DFT results

## GeSb4S7 (space group P21/m)
r²SCAN+rVV10 results
hole mass along the b-axis: 0.95 m_e
mh* (∥ a): 1.1 m_e
out-of-plane hole effective mass (⊥ ab): 6.0 m_e